Computed values

the Σ3 (112)[1-10] symmetric tilt CSL boundary in CsCl-type RhAl with Al substituted by Ni (site of lowest segregation energy, one solute atom per 0.87 nm²) was studied in DFT (r2SCAN), where its shortest Ni–Al interatomic distance involving the solute equals 2.37 Å, its shortest Ni–Rh interatomic distance involving the solute equals 2.60 Å, its net Bader charge of the Ni solute equals -0.22 e, its Hirshfeld magnetic moment of the Ni solute equals 0.40 Bohr magnetons and its atomic volume of the Ni solute (Voronoi) equals 13.7 Å3.